Computed values

(-111)-oriented monoclinic HfO2 after surface hydroxylation (2.3 × 10¹⁴ terminal and 2.3 × 10¹⁴ bridging OH groups/cm²), surface Hf atom (bonded to 6 O, and to F of the adsorbate; 1.5 Å below the adsorbate-free surface's top heavy atom) beside reacted SiMe3F (split into C3H9Si (on O) and F (on Hf)), surface coverage 0.76 nm⁻² by r2SCAN ΔSCF on r2SCAN+rVV10 geometries (remark: its lab check passed, but had no case like this; its calibration, in a metal, may not carry over; other products may be lower; less sure for a transition metal in a compound) => Hf 4f7/2 BE (vs. E_vac of the adsorbate-free surface, one-point calibration to experiment) 21.45 eV